Relaxed structures from a DFT study of these cases:
- cleavage on the (10-11) plane of MoP (P-6m2); WC-type structure
- the (10-11) surface of MoP (P-6m2); WC-type structure, cut between atomic planes 1.75 Å apart, with Mo outermost on one side and P on the other

They can include metastable forms, forms that only their symmetry keeps from distorting, and reference structures, such as a clean host or a free molecule. Many lattices were held, and may come from another functional. Learned potentials proposed many of the starting structures, and made any amorphous part.

A slab (8 Mo and 8 P atoms), relaxed in r2SCAN with the first 4 atoms held:
16
Lattice="3.2352 0 0 1.6176 4.2395 0 0 0 27.6" pbc="T T F"
P 1.618 0.739 12.558
Mo 1.618 3.167 12.909
P 3.235 2.591 14.661
Mo 1.618 0.779 15.011
P 3.235 3.679 6.198
Mo 1.618 1.919 6.717
P 3.235 1.259 8.345
Mo 3.235 3.681 8.693
P 1.618 3.115 10.455
Mo 3.235 1.307 10.809
P 3.235 0.197 16.78
Mo 3.235 2.622 17.105
P 1.618 2.019 18.848
Mo 3.235 0.213 19.208
Mo 1.618 1.992 21.152
P 3.235 3.787 21.155

A slab (8 Mo and 8 P atoms), relaxed in r2SCAN with the first 4 atoms held:
16
Lattice="3.2352 0 0 1.6176 4.2395 0 0 0 27.6" pbc="T T F"
P 1.616 0.739 12.558
Mo 1.616 3.167 12.909
P 3.234 2.591 14.661
Mo 1.616 0.779 15.011
P 3.234 3.685 6.199
Mo 1.616 1.923 6.72
P 3.234 1.264 8.347
Mo 3.234 3.684 8.695
P 1.616 3.118 10.454
Mo 3.234 1.311 10.811
P 3.234 0.16 16.728
Mo 3.234 2.596 17.109
Mo 3.234 0.133 19.11
P 1.616 1.954 19.129
Mo 3.234 2.716 20.941
P 3.234 0.201 21.555

A slab (8 Mo and 8 P atoms, net moment 1.6 μB), relaxed in r2SCAN with the first 4 atoms held:
16
Lattice="3.2352 0 0 1.6176 4.2395 0 0 0 27.6" pbc="T T F"
P 1.618 0.739 12.558
Mo 1.618 3.167 12.909
P 3.235 2.591 14.661
Mo 1.618 0.779 15.011
P 3.235 3.702 6.187
Mo 1.618 1.944 6.721
P 3.235 1.263 8.344
Mo 3.235 3.685 8.686
P 1.618 3.115 10.454
Mo 3.235 1.308 10.809
P 3.235 0.197 16.778
Mo 3.235 2.623 17.104
P 1.618 2.02 18.846
Mo 3.235 0.215 19.209
Mo 1.618 2.003 21.148
P 3.235 3.805 21.164

A slab (8 Mo and 8 P atoms, net moment 2 μB), relaxed in r2SCAN with the first 4 atoms held:
16
Lattice="3.2352 0 0 1.6176 4.2395 0 0 0 27.6" pbc="T T F"
P 1.616 0.739 12.558
Mo 1.616 3.167 12.909
P 3.234 2.591 14.661
Mo 1.616 0.779 15.011
P 3.234 3.713 6.19
Mo 1.617 1.953 6.723
P 3.235 1.273 8.346
Mo 3.235 3.696 8.688
P 1.617 3.122 10.453
Mo 3.235 1.315 10.812
P 3.233 0.162 16.728
Mo 3.232 2.602 17.12
Mo 3.23 0.149 19.104
P 1.612 1.966 19.128
Mo 3.229 2.723 20.92
P 3.228 0.215 21.572
